When InGa2AlSb2As2 in Cm is calculated with PBEsol (remark: without LO-TO splitting), the highest zone-center phonon is 333 cm⁻¹.
We ran r2SCAN on calcium pyroarsenate in P1̄ (remark: without LO-TO splitting) and found that its highest zone-center phonon is 898 cm⁻¹.
When Nb₃TaSe₂ in P4mm is calculated with HSE06+D3(BJ) (remark: without LO-TO splitting), the highest zone-center phonon is 276 cm⁻¹.
When Zn₂Hg₂Se₃Te in P4̄m2 is calculated with WC (remark: without LO-TO splitting), the highest zone-center phonon is 216 cm⁻¹.
When AlInCaGe₂ in P3m1 is calculated with MACE-MPA-0 (machine-learned potential) (remark: without LO-TO splitting), the highest zone-center phonon is 227 cm⁻¹.
We ran Stillinger-Weber (force field) on CdHg2STe2 in C222 (remark: doubtful: it relaxed to a cell whose proportions differ from the given one's by over 8%; without LO-TO splitting) and found that its highest zone-center phonon is 320 cm⁻¹.
We ran PBEsol on Cu₂BeGeSe₄ in I4̄2m (remark: without LO-TO splitting) and found that its highest zone-center phonon is 503 cm⁻¹.
We ran HSE06+D3(BJ) on AsSeCl in C2/m (at 1 GPa) (remark: without LO-TO splitting) and found that its highest zone-center phonon is 294 cm⁻¹.
When ScGaAlN3 in P3m1 (-0.5% uniaxial strain along [1-100]) is calculated with PBEsol (remark: without LO-TO splitting), the highest zone-center phonon is 704 cm⁻¹.
When SnPbSSe in R3m is calculated with PET-MAD-S 1.6 (machine-learned potential) (remark: without LO-TO splitting), the highest zone-center phonon is 177 cm⁻¹.
When Sn₃TiSe₈ in P2/m (+3.6% uniaxial strain along [100]) is calculated with r²SCAN+D3(BJ) (remark: without LO-TO splitting), the highest zone-center phonon is 272 cm⁻¹.
When Co₂NbTaSi₂ in P4̄m2 is calculated with r2SCAN (remark: without LO-TO splitting), the highest zone-center phonon is 382 cm⁻¹.
When LaCoH6 in R-3m (-1.5% biaxial strain in the (0001) plane, other dimensions held) is calculated with PBEsol (remark: without LO-TO splitting), the highest zone-center phonon is 1939 cm⁻¹.
We ran HSE06 on Nb₃TiTa₂ in R3̄m (on the lattice of Ta2Nb3V) (remark: without LO-TO splitting) and found that its highest zone-center phonon is 372 cm⁻¹.
When Hg5STe4 in Imm2 is calculated with r2SCAN (remark: without LO-TO splitting), the highest zone-center phonon is 234 cm⁻¹.
When VTa2N3 in R32 is calculated with PBEsol (remark: without LO-TO splitting), the highest zone-center phonon is 640 cm⁻¹.